fully quasi-harmonic phonons in HSE06 (with r²SCAN's k-mesh correction) run on Ca3Sn2O7 in Cmc21, #36 finished: mean linear thermal expansivity at T = 300 K from fully quasi-harmonic HSE06 phonons = 8.5 ×10⁻⁶ K⁻¹